First-principles data

At the ωB97M-V/SMD//B3LYP-D4 level, the second transition state in the aqueous cleavage of the Ge-Ge bond of Ge(GeH3)(SiH3)(OH)-GeH3 (a cluster model of SiGe) by OH⁻ (3 further explicit waters, etchant at 1 mol/L, associative path; at this point: Ge-Ge breaks) shows a Wiberg index of the scissile Ge–Ge bond to the leaving group of 0.54, a q_IAO(central Ge) of 0.68 e and an intrinsic atomic orbital (IAO) charge of the departing germanium of -0.14 e.
According to ωB97M-V/SMD//B3LYP-D4, the sixth transition state in the aqueous oxidation of the Ge-Ge bond of GeF3-GeH3 (a cluster model of germanium) by HO2⁻ (3 further explicit waters, etchant at 1 mol/L, multistep oxidation; at this point: Ge-O forms, Ge-Ge breaks and Ge-O breaks) has a Wiberg index of the scissile Ge–Ge bond to the leaving group of 0.75, a q_IAO(central Ge) of 1.34 e and an intrinsic atomic orbital (IAO) charge of the departing germanium of 0.44 e.
At the ωB97M-V/SMD//B3LYP-D4 level, the second transition state in the aqueous cleavage of the Ge-Ge bond of Ge(GeH3)(OH)2-GeH3 (a cluster model of germanium) by water (helped by ethylenediamine) (3 further explicit waters, etchant at 1 mol/L, associative path; at this point: Ge-Ge breaks) shows a Wiberg index of the scissile Ge–Ge bond to the leaving group of 0.27, a q_IAO(central Ge) of 1.24 e and an intrinsic atomic orbital (IAO) charge of the departing germanium of -0.32 e.
According to ωB97M-V/SMD//B3LYP-D4, the second intermediate in the aqueous cleavage of the Ge-Ge bond of GeF3-GeH3 (a cluster model of germanium) by HF2⁻ (3 further explicit waters, etchant at 1 mol/L, associative path; at this point: adduct) has a Wiberg index of the scissile Ge–Ge bond to the leaving group of 0.87, a q_IAO(central Ge) of 1.51 e and an intrinsic atomic orbital (IAO) charge of the departing germanium of 0.19 e.
According to ωB97M-V/SMD//B3LYP-D4, the transition state in the aqueous cleavage of the Ge-Ge bond of GeH(GeH3)2-GeH3 (a cluster model of germanium) by HF2⁻ (3 further explicit waters, etchant at 1 mol/L, direct path with no adduct; at this point: Ge-F forms, Ge-Ge breaks and H transfer) has a Wiberg index of the scissile Ge–Ge bond to the leaving group of 0.27, a q_IAO(central Ge) of 0.48 e, an intrinsic atomic orbital (IAO) charge of the departing germanium of -0.26 e and a Wiberg index of the developing Ge···F bond of 0.43.
At the ωB97M-V/SMD//B3LYP-D4 level, the first intermediate in the aqueous cleavage of the Ge-Ge bond of Ge(SiH3)2(OH)-GeH3 (a cluster model of SiGe) by water (3 further explicit waters, in pure water, associative path; at this point: adduct) shows a Wiberg index of the scissile Ge–Ge bond to the leaving group of 0.73, a q_IAO(central Ge) of 0.55 e and an intrinsic atomic orbital (IAO) charge of the departing germanium of 0.01 e.
At the ωB97M-V/SMD//B3LYP-D4 level, the first intermediate in the aqueous cleavage of the Ge-Ge bond of Ge(OH)3-GeH3 (a cluster model of germanium) by OH⁻ (3 further explicit waters, etchant at 1 mol/L, associative path; at this point: adduct) shows a Wiberg index of the scissile Ge–Ge bond to the leaving group of 0.88, a q_IAO(central Ge) of 1.35 e and an intrinsic atomic orbital (IAO) charge of the departing germanium of 0.19 e.
According to ωB97M-V/SMD//B3LYP-D4, the first transition state in the aqueous oxidation of the Ge-Ge bond of GeH2F-GeH3 (a cluster model of germanium) by HO2⁻ (3 further explicit waters, etchant at 1 mol/L, multistep oxidation; at this point: Ge-O forms and 2 H transfers) has a Wiberg index of the scissile Ge–Ge bond to the leaving group of 0.97, a q_IAO(central Ge) of 0.73 e, an intrinsic atomic orbital (IAO) charge of the departing germanium of 0.26 e and a Wiberg index of the developing Ge···O bond of 0.17.
According to ωB97M-V/SMD//B3LYP-D4, the second transition state in the aqueous cleavage of the Ge-Ge bond of Ge(OGeH3)3-GeH3 (a cluster model of germanium under its native oxide) by water (3 further explicit waters, in pure water, associative path; at this point: Ge-Ge breaks) has a Wiberg index of the scissile Ge–Ge bond to the leaving group of 0.16, a q_IAO(central Ge) of 1.68 e and an intrinsic atomic orbital (IAO) charge of the departing germanium of -0.36 e.
At the ωB97M-V/SMD//B3LYP-D4 level, the transition state in the aqueous oxidation of the Ge-Ge bond of GeH(GeH3)2-GeH3 (a cluster model of germanium) by HO2⁻ (3 further explicit waters, etchant at 1 mol/L, one-step oxidation; at this point: 2 Ge-O bonds form, Ge-Ge breaks and O-O breaks) shows a Wiberg index of the scissile Ge–Ge bond to the leaving group of 0.46, a q_IAO(central Ge) of -0.13 e, an intrinsic atomic orbital (IAO) charge of the departing germanium of 0.61 e and a Wiberg index of the developing Ge···O bond of 0.18.
At the ωB97M-V/SMD//B3LYP-D4 level, the first transition state in the aqueous oxidation of the Ge-Ge bond of GeH2(OH)-GeH3 (a cluster model of germanium) by H2O2 (3 further explicit waters, etchant at 1 mol/L, multistep oxidation; at this point: Ge-O forms and 2 H transfers) shows a Wiberg index of the scissile Ge–Ge bond to the leaving group of 0.95, a q_IAO(central Ge) of 0.68 e, an intrinsic atomic orbital (IAO) charge of the departing germanium of 0.22 e and a Wiberg index of the developing Ge···O bond of 0.34.
According to ωB97M-V/SMD//B3LYP-D4, the first intermediate in the aqueous cleavage of the Ge-Ge bond of GeH(GeH3)F-GeH3 (a cluster model of germanium) by F⁻ (3 further explicit waters, etchant at 1 mol/L, associative path; at this point: adduct) has a Wiberg index of the scissile Ge–Ge bond to the leaving group of 0.96, a q_IAO(central Ge) of 0.64 e and an intrinsic atomic orbital (IAO) charge of the departing germanium of 0.27 e.
At the ωB97M-V/SMD//B3LYP-D4 level, the second transition state in the aqueous oxidation of the Ge-Ge bond of GeH2F-GeH3 (a cluster model of germanium) by HO2⁻ (3 further explicit waters, etchant at 1 mol/L, multistep oxidation; at this point: Ge-O forms, Ge-Ge breaks and O-O breaks) (remark: probably too high, as this functional overestimates saddles with a long O-O bond) shows a Wiberg index of the scissile Ge–Ge bond to the leaving group of 0.62, a q_IAO(central Ge) of 0.92 e and an intrinsic atomic orbital (IAO) charge of the departing germanium of 0.19 e.
At the ωB97M-V/SMD//B3LYP-D4 level, the transition state in the aqueous oxidation of the Ge-Ge bond of GeH3-GeH3 (a cluster model of germanium) by peracetic acid (3 further explicit waters, etchant at 1 mol/L, one-step oxidation; at this point: 2 Ge-O bonds form, Ge-Ge breaks and O-O breaks) (remark: probably too high, as this functional overestimates saddles with a long O-O bond) shows a Wiberg index of the scissile Ge–Ge bond to the leaving group of 0.69, a q_IAO(central Ge) of 0.36 e, an intrinsic atomic orbital (IAO) charge of the departing germanium of 0.39 e and a Wiberg index of the developing Ge···O bond of 0.23.
At the ωB97M-V/SMD//B3LYP-D4 level, the transition state in the aqueous oxidation of the Ge-Ge bond of Ge(GeH3)(SiH3)(OH)-GeH3 (a cluster model of SiGe) by HO2⁻ (3 further explicit waters, etchant at 1 mol/L, one-step oxidation; at this point: 2 Ge-O bonds form, Ge-Ge breaks, O-O breaks and H transfer) shows a Wiberg index of the scissile Ge–Ge bond to the leaving group of 0.61, a q_IAO(central Ge) of 0.61 e, an intrinsic atomic orbital (IAO) charge of the departing germanium of 0.15 e and a Wiberg index of the developing Ge···O bond of 0.57.
According to ωB97M-V/SMD//B3LYP-D4, the intermediate in the aqueous oxidation of the Ge-Ge bond of Ge(GeH3)2F-GeH3 (a cluster model of germanium) by HO2⁻ (3 further explicit waters, etchant at 1 mol/L, multistep oxidation; at this point: adduct) has a Wiberg index of the scissile Ge–Ge bond to the leaving group of 0.95, a q_IAO(central Ge) of 0.48 e, an intrinsic atomic orbital (IAO) charge of the departing germanium of 0.27 e and a Wiberg bond order (WBO) of the new germanium–oxygen bond of 0.48.
At the ωB97M-V/SMD//B3LYP-D4 level, GeH(GeH3)(OH)-GeH3 in water (pre-attack state, target bond denoted by the dash) shows a Wiberg index of the scissile Ge–Ge bond to the leaving group of 0.96, a q_IAO(central Ge) of 0.59 e, an intrinsic atomic orbital (IAO) charge of the departing germanium of 0.25 e, a HOMO eigenvalue of -9.004 eV and a lowest unoccupied molecular orbital (LUMO) energy (state may be diffuse) of 1.026 eV.
According to ωB97M-V/SMD//B3LYP-D4, the second transition state in the aqueous cleavage of the Ge-Ge bond of Ge(OH)3-GeH3 (a cluster model of germanium) by OH⁻ (3 further explicit waters, etchant at 1 mol/L, associative path; at this point: Ge-Ge breaks) has a Wiberg index of the scissile Ge–Ge bond to the leaving group of 0.17, a q_IAO(central Ge) of 1.71 e and an intrinsic atomic orbital (IAO) charge of the departing germanium of -0.38 e.
According to ωB97M-V/SMD//B3LYP-D4, GeH(OH)2-GeH3 in water (pre-attack state, target bond denoted by the dash) has a Wiberg index of the scissile Ge–Ge bond to the leaving group of 0.94, a q_IAO(central Ge) of 1.05 e, an intrinsic atomic orbital (IAO) charge of the departing germanium of 0.25 e, a HOMO eigenvalue of -9.793 eV and a lowest unoccupied molecular orbital (LUMO) energy (state may be diffuse) of 1.009 eV.
According to ωB97M-V/SMD//B3LYP-D4, Ge(GeH3)(SiH3)(OH)-GeH3 in water (pre-attack state, target bond denoted by the dash) has a Wiberg index of the scissile Ge–Ge bond to the leaving group of 0.95, a q_IAO(central Ge) of 0.42 e, an intrinsic atomic orbital (IAO) charge of the departing germanium of 0.26 e, a HOMO eigenvalue of -8.984 eV and a lowest unoccupied molecular orbital (LUMO) energy (state may be diffuse) of 0.911 eV.
At the ωB97M-V/SMD//B3LYP-D4 level, Ge(GeH3)2F-GeH3 in water (pre-attack state, target bond denoted by the dash) shows a Wiberg index of the scissile Ge–Ge bond to the leaving group of 0.96, a q_IAO(central Ge) of 0.51 e, an intrinsic atomic orbital (IAO) charge of the departing germanium of 0.28 e, a HOMO eigenvalue of -9.252 eV and a lowest unoccupied molecular orbital (LUMO) energy (state may be diffuse) of 0.927 eV.
According to ωB97M-V/SMD//B3LYP-D4, the first intermediate in the aqueous cleavage of the Ge-Ge bond of Ge(GeH3)(OH)2-GeH3 (a cluster model of germanium) by H3PO4 (3 further explicit waters, etchant at 1 mol/L, associative path; at this point: adduct) has a Wiberg index of the scissile Ge–Ge bond to the leaving group of 0.86, a q_IAO(central Ge) of 0.98 e and an intrinsic atomic orbital (IAO) charge of the departing germanium of 0.17 e.
According to ωB97M-V/SMD//B3LYP-D4, the transition state in the aqueous oxidation of the Ge-Ge bond of GeH2(OH)-GeH3 (a cluster model of germanium) by HO2⁻ (3 further explicit waters, etchant at 1 mol/L, one-step oxidation; at this point: 2 Ge-O bonds form, Ge-Ge breaks, O-O breaks and H transfer) has a Wiberg index of the scissile Ge–Ge bond to the leaving group of 0.62, a q_IAO(central Ge) of 0.88 e, an intrinsic atomic orbital (IAO) charge of the departing germanium of 0.14 e and a Wiberg index of the developing Ge···O bond of 0.57.
At the ωB97M-V/SMD//B3LYP-D4 level, the first transition state in the aqueous cleavage of the Ge-Ge bond of Ge(GeH3)(OH)2-GeH3 (a cluster model of germanium) by OH⁻ (3 further explicit waters, etchant at 1 mol/L, associative path; at this point: Ge-O forms and H transfer) shows a Wiberg index of the scissile Ge–Ge bond to the leaving group of 0.94, a q_IAO(central Ge) of 0.91 e, an intrinsic atomic orbital (IAO) charge of the departing germanium of 0.25 e and a Wiberg index of the developing Ge···O bond of 0.13.